DFT results

HSE06 predicts that Mo3Ru (space group P2/m) (on the lattice of Mo3Ag) has a density of states within about 0.2 eV of the Fermi level of 0.764 states/eV per atom and a mean Fermi velocity of 5.093 10⁵ m/s.
PBEsol gives MgYPt4 (space group F-43m) (on the lattice of MgYNi4) a density of states within about 0.2 eV of the Fermi level of 0.372 states/eV per atom.
MS2 gives IrAl5 (space group Pmmm) (+1.6% biaxial strain in the (010) plane) a density of states within about 0.2 eV of the Fermi level of 0.355 states/eV per atom.
PBEsol gives MgY2Zn (space group P4/mmm) a density of states within about 0.2 eV of the Fermi level of 1.075 states/eV per atom, a mean Fermi velocity of 2.057 10⁵ m/s, a shear modulus (Hill average) of 28.04 GPa, a Young's modulus (Hill average) of 71.04 GPa, an elastic constant C11 of 79.36 GPa and an elastic constant C12 of 42.31 GPa.
LDA gives KAg2SbSe4 (space group I-42m) a density of states within about 0.2 eV of the Fermi level of 0.034 states/eV per atom.
LDA gives ZrPtZn2 (space group Cmcm) a density of states within about 0.2 eV of the Fermi level of 0.346 states/eV per atom.
BEEF-vdW predicts that TiRhAl2 (space group P-6m2) has a density of states within about 0.2 eV of the Fermi level of 0.868 states/eV per atom and a mean Fermi velocity of 3.154 10⁵ m/s.
PBEsol+SOC gives CuNiZn2 (space group P4/mmm) a density of states within about 0.2 eV of the Fermi level of 0.403 states/eV per atom.
r2SCAN predicts that Zr2W2C3 (space group R-3m) has a density of states within about 0.2 eV of the Fermi level of 0.344 states/eV per atom.
PBEsol predicts that CaSn (space group Cmcm) has a density of states within about 0.2 eV of the Fermi level of 0.529 states/eV per atom, a mean Fermi velocity of 4.161 10⁵ m/s, a shear modulus (Hill average) of 24.07 GPa, a Young's modulus (Hill average) of 60.57 GPa, a Poisson's ratio (Hill average) of 0.258 and a longitudinal speed of sound in a polycrystal of 4.055 km/s.
r2SCAN+rVV10 predicts that NiPt3 (space group Pmmm) (on the lattice of NiCu3) has a density of states within about 0.2 eV of the Fermi level of 1.277 states/eV per atom.
HSEsol predicts that SnGe (space group Pmna) (+2% uniaxial strain along [010]) (remark: doubtful: the k-mesh, or the interpolation on it, may be too coarse) has a density of states within about 0.2 eV of the Fermi level of 0.035 states/eV per atom.
TM gives GeSnS3Te (space group P3m1) (-0.5% biaxial strain in the (0001) plane) a density of states within about 0.2 eV of the Fermi level of 0.293 states/eV per atom.
rev-vdW-DF2 gives ZrHf2Ru (space group P4mm) a density of states within about 0.2 eV of the Fermi level of 1.062 states/eV per atom and a mean Fermi velocity of 3.450 10⁵ m/s.
LDA gives Mo4AuC2As (space group P-6m2) (on the lattice of Ta4AuC2As) a density of states within about 0.2 eV of the Fermi level of 0.664 states/eV per atom.
SCAN+rVV10 gives damiaoite (PtIn2) a density of states within about 0.2 eV of the Fermi level of 0.356 states/eV per atom and a mean Fermi velocity of 11.86 10⁵ m/s.
BLYP gives PdSnS2 (space group R-3m) (on the lattice of PdSnSe2) a density of states within about 0.2 eV of the Fermi level of 0.926 states/eV per atom and a mean Fermi velocity of 4.426 10⁵ m/s.
PBEsol predicts that Cu2As (space group Fm-3m) (on the lattice of Rh2As) has a density of states within about 0.2 eV of the Fermi level of 0.392 states/eV per atom and a mean Fermi velocity of 7.978 10⁵ m/s.
rMS-RPBEl predicts that TaNb2Ru (space group F-43m) (on the lattice of TaV2Ru) has a density of states within about 0.2 eV of the Fermi level of 0.510 states/eV per atom and a mean Fermi velocity of 5.736 10⁵ m/s.
BLYP gives WRuN (space group C2/m) a density of states within about 0.2 eV of the Fermi level of 0.584 states/eV per atom.
HSE12 gives Y2CuNi (space group P4/mmm) a density of states within about 0.2 eV of the Fermi level of 0.594 states/eV per atom.
OFR2 predicts that Ti3ZnGa3Ge2 (space group P-62m) has a density of states within about 0.2 eV of the Fermi level of 0.591 states/eV per atom.
r2SCAN gives GdSnS (space group P4/nmm) a density of states within about 0.2 eV of the Fermi level of 0.383 states/eV per atom, a spin polarisation near the Fermi level of -12.41 % and a largest spin moment on one atom of 7.017 μB.
PBEsol predicts that NbHfC (space group P3m1) has a density of states within about 0.2 eV of the Fermi level of 0.962 states/eV per atom, a mean Fermi velocity of 2.889 10⁵ m/s, a Drude plasma energy (mean over directions) of 4.391 eV, a Drude plasma energy (in the basal plane) of 4.525 eV, a Drude plasma energy (along c) of 4.110 eV and a resistivity times mean free path, ρλ (mean over directions) of 8.472 10⁻¹⁶ Ω m².
r2SCAN predicts that HfNbO4 (space group I-4m2) (at 12 GPa) has a density of states within about 0.2 eV of the Fermi level of 0.680 states/eV per atom, a Drude plasma energy (mean over directions) of 2.501 eV, a Drude plasma energy (in the basal plane) of 2.921 eV, a Drude plasma energy (along c) of 1.301 eV, a resistivity times mean free path, ρλ (mean over directions) of 16.66 10⁻¹⁶ Ω m² and a resistivity times mean free path, ρλ (in the basal plane) of 12.73 10⁻¹⁶ Ω m².
HSE06 predicts that γ'-MoC (space group P63/mmc) has a density of states within about 0.2 eV of the Fermi level of 0.271 states/eV per atom.
vdW-DF3-opt1 predicts that Pd (space group Fm-3m) (+2.4% uniaxial strain along [110]) has a density of states within about 0.2 eV of the Fermi level of 2.227 states/eV per atom and a mean Fermi velocity of 2.901 10⁵ m/s.
OFR2 gives Zr4CdGa (space group I422) (+2% uniaxial strain along [110]) a density of states within about 0.2 eV of the Fermi level of 1.037 states/eV per atom.
r2SCAN+D3(BJ) gives YVOSe2 (space group C2/m) (at 2.5 GPa) a density of states within about 0.2 eV of the Fermi level of 0.101 states/eV per atom, a spin polarisation near the Fermi level of 80.82 % and a largest spin moment on one atom of 1.907 μB.
PBEsol gives NbS (space group I41md) a density of states within about 0.2 eV of the Fermi level of 0.555 states/eV per atom, a mean Fermi velocity of 4.697 10⁵ m/s, a Drude plasma energy (mean over directions) of 4.997 eV, a Drude plasma energy (in the basal plane) of 5.434 eV, a Drude plasma energy (along c) of 3.982 eV and a resistivity times mean free path, ρλ (mean over directions) of 10.86 10⁻¹⁶ Ω m².
r2SCAN gives alpha-Ti (space group P63/mmc) a density of states within about 0.2 eV of the Fermi level of 0.940 states/eV per atom, a mean Fermi velocity of 2.967 10⁵ m/s, a shear modulus (Hill average) of 52.55 GPa, a Young's modulus (Hill average) of 137.1 GPa, an elastic constant C11 of 187.6 GPa and an elastic constant C12 of 89.14 GPa. Experiment gives Ti (P63/mmc) a shear modulus of 45 GPa (298 K, annealed), a Young's modulus of 116 GPa (α, hcp, annealed), a C11 of 162.4 GPa (single crystal) and a C12 of 92 GPa (hcp, single crystal, 298 K).
optB88-vdW predicts that Ti4W (space group R-3m) has a density of states within about 0.2 eV of the Fermi level of 1.310 states/eV per atom.